Calculated properties

[DFT-PBEsol] LaRu2Cd2B [P4/mmm, #123]: frequency of the lowest Γ-point optical mode (negative values denote imaginary frequencies) = 61.61 cm^-1
[MACE-MPA-0 (machine-learned potential)] Ti2CO2 [I-4m2], at 8 GPa: frequency of the lowest Γ-point optical mode (negative values denote imaginary frequencies) = 166.6 cm^-1